DFT results

With r2SCAN+rVV10, we obtain for As2K2Ni (space group Cmcm, #63) an isochoric specific heat at 298 K of 0.416 J/(g K).
Calculations on AsHK2 (space group Cmcm, #63) with r2SCAN+rVV10 yield a rms displacement at 298 K (K, a) of 0.177 Å, a rms displacement at 298 K (K, b) of 0.171 Å, a rms displacement at 298 K (K, c) of 0.171 Å, a rms displacement at 298 K (As, a) of 0.166 Å, a rms displacement at 298 K (As, b) of 0.154 Å and a rms displacement at 298 K (As, c) of 0.158 Å.